MnFe (Pm-3m) by MEAM (force field) => bulk modulus 155 GPa
Mg3CdGe2Si2N8 (P1) by PET-OMat-S (machine-learned potential) => bulk modulus 154 GPa